Simulation summary

dangling-bond C adatom (over second-layer C, Si3 backbonds) near SiO<sub>2</sub>/4H-SiC on the polar faces, 0.5 Å into the amorphous SiO2 from interface 1, the Si face, (0001), of 4H-SiC against SiO2, total charge +1, reaction: among the atoms of C-H + H in a bond of the channel, a step that breaks C-H, Si-C and Si-H and forms C-Si and C-H | HSE (remark: one path at one site in one model; this method missed its lab check) | energy of the initial state relative to the neutral dangling bond alone, H2 in the gas and a hole at the valence edge of 4H-SiC: -2.05 eV | energy of the final state relative to the neutral dangling bond alone, H2 in the gas and a hole at the valence edge of 4H-SiC: -4.55 eV
theta-Al<sub>2</sub>O<sub>3</sub>, Si<sub>Al</sub>–Si<sub>Al</sub>, in its lowest form at each charge | HSE (remark: the pair may not be bound; not checked against measurements) | lowest principal value of the elastic dipole (positive if it expands the crystal) (charge +2, Fermi level at the valence band top): -8.7 eV | middle principal value of the elastic dipole (positive if it expands the crystal) (charge +2, Fermi level at the valence band top): -3.6 eV | highest principal value of the elastic dipole (positive if it expands the crystal) (charge +2, Fermi level at the valence band top): -0.4 eV
c-BN, C<sub>B</sub>–Va<sub>B</sub>, charge +1, spin 3/2, about Cs symmetry, nucleus: B with 4 N at 1.53 to 1.58 Å, 1.53 Å from the atom with the most spin | HSE (remark: in a test radical the isotropic part was over 25% off the all-electron value) | isotropic ¹¹B hyperfine coupling a: -6.65 MHz | axial ¹¹B hyperfine coupling b (A∥ = a + 2b): 1.09 MHz
amorphous In<sub>2</sub>O<sub>3</sub>, In atom (neighbours O at 2.10, 2.14, 2.18, 2.27, 2.32 and 2.39 Å; nearest metal In at 3.15 Å; 2.4 Å from the defect) at interstitial H (charge +1; as a hydroxyl; nearest metals In at 2.4 Å, In at 2.7 Å, In at 2.8 Å, In at 2.9 Å and In at 3.7 Å) | LAK ΔSCF on r2SCAN geometries (remark: not checked against measurements; a learned potential made the glass; without the cell's charged background, about 0.2 eV higher per unit of positive charge) | core-level In 3d binding-energy shift (relative to its element's mean in the defect-free film): 0.65 eV